Computed values

Task: estimate the r2SCAN+rVV10 result for the ligand transfer F* + HBr → Br* + HF, which hands Br to a top Sc atom (originally bonded to 5 F) on fivefold-coordinated site on ScF3(100) (A = 1.62 nm² per surface cell) (remark: the saddle covers only a later part of the step; the saddle may be that of another motion).
Answer: Br-Sc separation at the saddle point (bond formed in the reaction) 2.68 Å, H-F separation at the saddle point (bond formed in the reaction) 0.93 Å, hydrogen-bromine distance in the transition-state geometry, for the bond that breaks 3.52 Å and lower-bound estimate of the imaginary harmonic frequency at the transition state 193 1/cm